Simulation summary

Q: What does r2SCAN meta-GGA give for NiNbGe2 (P4/nmm) (spins alternating (001) planes) (remark: doubtful: it includes the strain energy of another functional's geometry)?
A: The ΔE relative to the ferromagnetic (FM) start is -4.91 meV per Ni atom.

Q: What does DFT (PBEsol) give for Rb₂LiNiF₆ (Fm-3m, No. 225) (no spin)?
A: The ΔE relative to the ferromagnetic (FM) start is 217.6 meV per Ni atom.